HSE06 on r²SCAN geometries run on InGaZnO4 with an amorphous structure, O atom (bonded to 2 Ga; to 2 Ga and 1 Zn without the defect; 1.84 Å from the defect) at interstitial H (charge +1; as a hydroxyl; nearest metals In at 2.5 Å, In at 2.7 Å, Ga at 2.7 Å, Ga at 2.9 Å and In at 3.1 Å) (remark: such values missed their lab check; a learned potential made the glass) finished: ¹⁷O quadrupolar coupling constant C_Q = -6.57 MHz